binary-encounter-Bethe (BEB) theory on Hartree-Fock orbitals with an ωB97M-V threshold predicts that gaseous YCl2 (name: yttrium dichloride) (remark: not checked against measurements; Hartree-Fock's electronic state may differ from DFT's) has a peak electron-impact TICS of 11.1 Å² and an electron energy at the ionization cross section maximum of 64 eV. ωB97M-V//ωB97X-D3(BJ) predicts that the homogeneous gas reaction in which TaI5 and AlH(CH3)2 swap ligands to yield TaHI4 and Al(CH3)2I (remark: not checked against measurements) has a reaction enthalpy ΔHr (298 K) of -71.8 kJ/mol, a Gibbs free energy of reaction at 100 °C and 1 bar of -77.7 kJ/mol, a Gibbs free energy of reaction at 200 °C and 1 bar of -79.5 kJ/mol, a Gibbs free energy of reaction at 300 °C and 1 bar of -81.3 kJ/mol and a Gibbs free energy of reaction at 400 °C and 1 bar of -83.1 kJ/mol.